* Al₂KPt₂ in I4/mmm: r²SCAN+rVV10, for the best-conducting or the mean polarisation energy of the lowest plasmon for the best-conducting or the mean polarisation 7.13 eV